* F₂ adsorbed on hydroxylated m-ZrO₂(1̄11), 4.5 bridging OH nm⁻², coverage 0.75 per nm², reacted: split into 2 × F (on Zr), 1 F-F bond opened: r2SCAN+rVV10 shortest bond from adsorbate F to surface Zr 1.99 Å, shortest hydrogen bond (O-H···F, from the surface's H to the acceptor) 1.56 Å